Calculated properties

FePd4Cu3 [C2/m] by r2SCAN meta-GGA => Fe-site Vzz 4.86 ×10²¹ V/m², η of the EFG at Fe 0.64
Ba3Ca2Au4Zn2 [P-3m1] by r2SCAN meta-GGA => lightness (L*) 87, colour parameter a* -4, b* 9, CIE 1976 a,b chroma 10
BaYBO4 [P2_1/m] by HSE06 hybrid DFT => calculated smallest direct band-gap energy Eg,dir 6.28 eV, calculated electronic band gap Eg with SOC included 6.21 eV
Fr2KYbF6 [Fm-3m] by r2SCAN meta-GGA => μ_0M_s 0.055 T
Co4Ir3 [P-1] by r2SCAN meta-GGA => partial DOS of Co 3d states at EF per eV and Co atom 0.89, partial DOS of Ir 5d states at EF per eV and Ir atom 0.79
Ti3NbC2P2 [P3m1] by r2SCAN meta-GGA => stiffness matrix element C11 341 GPa, stiffness matrix element C12 115 GPa, stiffness matrix element C13 137 GPa, stiffness matrix element C33 399 GPa, stiffness matrix element C44 189 GPa, stiffness matrix element C14 -8.2 GPa
Zn2NiMn3O8 [C2/m] by r2SCAN+U => nearest-neighbour Mn–O distance 1.90 Å, nearest-neighbour Zn–O distance 1.94 Å, nearest-neighbour Ni–O distance 2.04 Å
FrAcMnSe3 [Cmcm] by r2SCAN meta-GGA => mean Mn spin moment together with the spin it induces in its surroundings 4.94 Bohr magnetons
Sc(NO3)3·5H2O [P-1] by r2SCAN+rVV10 => formation energy per atom -1.1 eV/atom
high-pressure hexagonal lithium carbonate by r2SCAN meta-GGA => bulk modulus divided by modulus of rigidity 1.80, vl 7.51 km s⁻¹, transverse wave speed cT 4.25 km s⁻¹, mean acoustic wave velocity 4.72 km s⁻¹, Debye temp. 702 K, κL,min 2.2 W/mK
Zr5TaSi4 [P4/m] by r2SCAN meta-GGA => bulk modulus 150 GPa
Ba(O2)2 (barium superoxide) [C2/c] by r2SCAN meta-GGA => partial DOS of Ba 5d states at EF per eV and Ba atom 0.075, partial DOS of O 2p states at EF per eV and O atom 0.47
La2ZnGa7 [P-4m2] by r2SCAN meta-GGA => interband ε2 at 0.5 eV 54, interband ε2 at 0.75 eV 58, interband ε2 at 1 eV 46, interband ε2 at 1.25 eV 40, interband ε2 at 1.5 eV 39, interband ε2 at 2 eV 27
Hf3ZrO8 [P1] by r2SCAN meta-GGA => modulus of elasticity in shear 115 GPa, E-modulus 294 GPa, negative ratio of transverse to axial strain 0.28, density 9.33 g/cc, bulk modulus under hydrostatic loading 218 GPa, universal anisotropy index A^U 0.18
Sr18La2MgRu9O40 [C2/m] by r2SCAN meta-GGA => average volume per atom 14 Å^3/atom
ScHfCoSi2 [C2/m] by r2SCAN meta-GGA => Sc 3d electron count per atom (filled states) 2.0, scandium 3d band centre (filled states only, Fermi level at zero) -2.26 eV, Hf 5d electron count per atom (filled states) 3.2, hafnium 5d band centre (filled states only, Fermi level at zero) -2.08 eV, Co 3d electron count per atom (filled states) 8.0, cobalt 3d band centre (filled states only, Fermi level at zero) -2.03 eV